Formula	Symmetry	Case	Functional	Energy of formation of the defect with the Fermi energy at the gap centre, in the growth limit that favours it [eV]
lithiotantite (Ta3LiO8)	-	Mo_Ta defect	the study of a defect (r²SCAN, against HSE06's band edges)	-0.43
MgSnAsP	I212121	Bi on Sn's site	the study of a defect (r²SCAN+rVV10, against HSE06's band edges)	1.45